DFT results

TaNbW2Co12 (space group P3m1), neutral Co vacancy (next to 8 Co, 2 Nb, 1 Ta and 1 W), 48-atom cell
functional: r2SCAN
spin polarisation near the Fermi level: -20.45 %
largest spin moment on one atom: 1.015 μB

CrAl12, (001) slab, about 8 Å thick, with zinc in place of the outermost aluminum
functional: HSE06
remark: doubtful
spin polarisation near the Fermi level: 5.07 %

cattierite (cobalt disulfide), neutral cobalt-on-sulfur antisite defect, 24-atom supercell
functional: r2SCAN
remark: doubtful: the average over energy may be far from the value at the Fermi level itself, and can even change the other way
spin polarisation near the Fermi level: 66.32 %

MnNi2Ga3 (space group P4/mmm), (110) surface, 7.7 Å film
functional: r2SCAN
spin polarisation near the Fermi level: -7.43 %
largest spin moment on one atom: 3.961 μB

Ru2CoAl3 (space group P4/mmm, no. 123), (101) face, slab thickness = 8.4 Å
functional: HSE06
spin polarisation near the Fermi level: 11.28 %
largest spin moment on one atom: 1.656 μB

AuIn2 (space group Fm-3m, no. 225), gadolinium at the indium position, 1 out of 16
functional: MS0
spin polarisation near the Fermi level: 2.17 %
net spin moment of the cell: 7.474 μB
largest spin moment on one atom: 6.972 μB

Hf5Fe4Cu (space group P4/mmm, no. 123), (110) face, slab thickness = 8.7 Å
functional: HISS
remark: doubtful
spin polarisation near the Fermi level: 5.98 %

δ-AuSn (space group P63/mmc), V substituting for Au, 1 in 16
functional: r2SCAN
spin polarisation near the Fermi level: 4.37 %
largest spin moment on one atom: 2.620 μB

Mn2ZnGa (space group Fm-3m, no. 225), (110) face, slab thickness = 4.1 Å
functional: r2SCAN+rVV10
remark: doubtful
spin polarisation near the Fermi level: -55.05 %

SmAgPb (space group P63mc)
functional: r2SCAN
spin polarisation near the Fermi level: 74.38 %
largest spin moment on one atom: 5.355 μB

ScFe2SnO6 (space group R3, no. 146), bismuth at the tin position, 1 out of 4
functional: r2SCAN
spin polarisation near the Fermi level: 2.60 %
largest spin moment on one atom: 3.908 μB

Fe5Co (space group P-3m1, no. 164), zinc at the iron position (site 2 of 5), 2.5% Zn substitution
functional: PBEsol
remark: doubtful
spin polarisation near the Fermi level: 5.46 %
net spin moment of the cell: 13.05 μB
largest spin moment on one atom: 1.610 μB

Co8Fe4Si3Ge (space group P4/mmm, no. 123)
functional: MS-PBEl
remark: doubtful
spin polarisation near the Fermi level: -29.83 %

NaRhF6 (space group Fm-3m)
functional: PBEsol
spin polarisation near the Fermi level: -92.54 %
largest spin moment on one atom: 1.029 μB

MnCu3Al6 (space group P3m1, no. 156), (11-20) face, slab thickness = 4.1 Å
functional: PBEsol
spin polarisation near the Fermi level: -32.32 %
largest spin moment on one atom: 3.221 μB

CoCu7 (space group P21/m), (010) surface, 3.7 Å film
functional: r2SCAN
remark: doubtful
spin polarisation near the Fermi level: -14.49 %